DFT-HSE06 predicts that a Sb substitutional on Hf (Sb$_{\mathrm{Hf}}$) in monoclinic HfZrO$_4$ (space group Pc, #7) (polar o-phase, (001) planes stacked Hf/Zr/Hf/Zr, q = -2, spin state S = 1/2, local symmetry ~C1) (remark: this charge is never the stable one; a lower, rearranged state exists) has a summed spin population Σρ(Hf) of 0.04 electrons, a summed spin population Σρ(O) of 0.31 electrons, a summed spin population Σρ(Sb) of 0.06 electrons and a summed spin population Σρ(Zr) of 0.59 electrons.

r2SCAN on HSE06 geometries predicts that a Ni interstitial defect (Ni$_{\mathrm{i}}$) in m-HfO$_2$ (defect charge +1, electron spin 1/2, point symmetry close to C$_i$) has a summed spin population Σρ(Hf) of -0.03 electrons, a summed spin population Σρ(Ni) of 0.87 electrons and a summed spin population Σρ(O) of 0.16 electrons.